Within optB88-vdW, a freestanding sheet of PtSnS₂Se₂ (Pm, No. 6) (thickness 1 layer) (remark: doubtful) is found to have an ionization potential (IP) of 5.63 eV.
diindium pentatelluride (100) (I4/m, No. 87) (slab thickness = 12.0 Å) was studied in r²SCAN, where its ionization potential (IP) equals 5.61 eV.